Computed values

tetragonal LaIrSbO [P4/nmm, tetragonal], (100)-oriented surface, 8.4 Å thin film by HSE06 hybrid DFT => workfunction 3.56 eV
triclinic Hf4AlGaS (hafnium aluminum gallium sulfide) [P-1, triclinic] by r2SCAN meta-GGA => calculated density 10.63 g/cm3, mean nearest-neighbour distance 2.481 Å, unit-cell parameter a 5.831 Å, b-axis lattice constant 6.836 Å, lattice parameter c 7.331 Å, mean Ga NN distance 2.480 Å
pilsenite (Bi4Te3) [R-3m], Ag substituting for Bi (6-fold site), 1 in 16 by MACE-MPA-0 (machine-learned potential) => ΔE_sub 0.41 eV
YSc2Te4 (yttrium scandium telluride), (001) slab, ~13 Å thick, indexed on the ordered crystal's axes, outermost Te replaced by Se by v2-sregTM => density of states N(E) averaged over approximately EF ± 0.2 eV 0.567 states/eV per atom
awaruite (Ni3Fe), Ge(Ni) center, 1/24 substitution by PET-OMat-S (machine-learned potential) => ΔE_sub -0.15 eV
RbCaVCl6 [P312], neutral Cl interstitial, 27-atom cell, from the pure elements by r2SCAN meta-GGA (remark: doubtful: the reference from which the result counts may be unsound) => formation enthalpy -0.66 eV
Au [Fm-3m] by r2SCAN meta-GGA => calculated bandgap 0.00 eV; vs experiment: band gap 0 eV (a metal, no gap)
triclinic ordered Mg0.25Hg0.75Se0.25Te0.75 [P1, triclinic] by PET-MAD-S 1.6+D3(BJ) (machine-learned potential) => mean atomic volume 33.0 Å3/atom